Compound	Space group	Case	Theory	Remark	Result
ordered GeSe₀.₇₅S₀.₂₅	#2	K-on-Ge substitution, an ordered alloy, on the 2i site with 1 S + 2 Se neighbours at a mean 2.53 Å	DD-RSH-CAM + a hydrogenic model with r²SCAN's band mass	this method missed its lab check	(0/−) level relative to the valence band maximum 0.04 eV; (0/−) level's depth below the conduction band minimum 1.37 eV
Al8SbAs7	F-43m	Au on Al's site, an ordered alloy, on the 16e site with 3 As + 1 Sb neighbours at a mean 2.49 Å	DD-RSH-CAM	spin-orbit coupling matters here, and is left out; may be too deep; less sure for a partly filled d or f shell; a charge may not be stable	(−/2−) level relative to the valence band maximum 1.50 eV; (−/2−) level's depth below the conduction band minimum 0.29 eV
theta-Al₂O₃	-	O-site vacancy, on the O site with 3 Al neighbours at a mean 1.79 Å, net spin 0 μB at charge 0 and 1 μB at charge -1	HISS	this method missed its lab check	(0/−) level relative to the valence band maximum 7.32 eV; (0/−) level's depth below the conduction band minimum 0.51 eV
HfO2	Pca21	La on Hf's site next to a vacancy of O, in its lowest form at each charge	DD-r²SCAN	not checked against measurements	(0/−) level relative to the valence band maximum 5.11 eV; pressure coefficient of ε(0/-1) − EV 8 meV/GPa; pressure dependence of the (0/-1) level depth below EC, d(EC − ET)/dP 3 meV/GPa
cubic SrTiO₃	-	Ir-on-Ti substitution	DFT-HSE06	spin-orbit coupling matters here, and is left out; less sure for a partly filled d or f shell; the host's gap is unsure	(2+/+) level relative to the valence band maximum 1.43 eV; (2+/+) level's depth below the conduction band minimum 1.90 eV
3R-MoS₂	-	Bi-on-Mo substitution	DFT-HSE06	spin-orbit coupling matters here, and is left out; this method missed its lab check	(0/−) level relative to the valence band maximum 0.17 eV; (0/−) level's depth below the conduction band minimum 1.12 eV
interstitial Cr solute atom in hydrogenated amorphous silicon carbonitride SiCN:H (39% H)	-	mean over cells' lowest sites	DD-PBE0 on r²SCAN geometries	not checked against measurements; the glass is a bond-switching model; inside a band	(3+/2+) level relative to the valence band maximum -0.13 eV
ordered In₀.₂₅Al₀.₇₅P	#215	C-on-In substitution, an ordered alloy	DFT-HSE06	a charge may not be stable; the host's gap may be too narrow; this method missed its lab check	(+/0) level relative to the valence band maximum 1.71 eV; (+/0) level's depth below the conduction band minimum 0.69 eV; (0/−) level relative to the valence band maximum 1.73 eV; (0/−) level's depth below the conduction band minimum 0.67 eV
Si₂CN₄	#41	Cu-on-Si substitution	DFT-HSE06	less sure for a partly filled d or f shell; the carriers may be the host's own; a charge may not be stable; the host's gap may be too narrow; this method missed its lab check	(2−/3−) level relative to the valence band maximum 4.74 eV; (2−/3−) level's depth below the conduction band minimum 1.04 eV
ferroelectric LiNbO₃	#161	Bi-on-Li substitution	DD-RSH-CAM	spin-orbit coupling matters here, and is left out	(4+/2+) level relative to the valence band maximum 2.73 eV; (4+/2+) level's depth below the conduction band minimum 3.47 eV
InGaZnO4	P2/m	interstitial O next to interstitial O, with its cations ordered, net spin 0 μB at charge +2 and 1 μB at charge +1, in a metastable form at charge +2	DFT-HSE06	one charge is never the lowest (negative U); the pair isn't bound at some charges	(2+/+) level relative to the valence band maximum 0.25 eV; (2+/+) level's depth below the conduction band minimum 2.77 eV
low quartz (SiO₂)	-	C-F pair (C_{O}–F_{O}), net spin 0 μB at charge +1 and 1 μB at charge 0	DFT-HSE06	-	(+/0) level relative to the valence band maximum 1.47 eV; (+/0) level's depth below the conduction band minimum 6.35 eV